First-principles data

A surface Ni atom (bonded to H, 6 Al and 4 Ni; level with the adsorbate-free surface's top heavy atom) beside intact adsorbed SiHMe3 on bare NiAl(110) (coverage 1.08 per nm²) was studied in RPBE ΔSCF on r2SCAN+rVV10 geometries (remark: its lab check passed, but had no case like this), where its EB(Ni 2p3/2) (EF = 0, calibrated to one experimental line) equals 852.67 eV and its binding energy offset of the nickel 2p3/2 photoemission peak from the substrate's own peak equals -0.21 eV.

A surface Ni atom (bonded to 4 Si, and to N of the adsorbate; 0.4 Å above the adsorbate-free surface's top heavy atom) beside reacted N2O (split into N2 (on Ni) and O (on Si)) on pristine NiSi(010) in the Pnma setting with b as the smallest lattice parameter (coverage 0.89 per nm²) was studied in RPBE ΔSCF on r2SCAN+rVV10 geometries (remark: its lab check passed, but had no case like this; the thin slab distorts; the surface is metastable, as it has a lower form; its calibration, in a metal, may not carry over; other products may be lower), where its EB(Ni 2p3/2) (EF = 0, calibrated to one experimental line) equals 853.08 eV.